DFT results

aniline adsorbed on hydroxylated monoclinic HfO2(-111), with 2.3 terminal OH and 2.3 bridging OH per nm², coverage 0.76 per nm², intact / r²SCAN+rVV10 / shortest bond length between an N atom of the adsorbate and an Hf atom of the surface: 2.41 Å / length of the shortest N-H···O H-bond, measured from the adsorbate H atom to the acceptor: 1.93 Å / largest change in carbon-nitrogen bond length on adsorption: 0.026 Å / largest change in nitrogen-hydrogen bond length on adsorption: 0.022 Å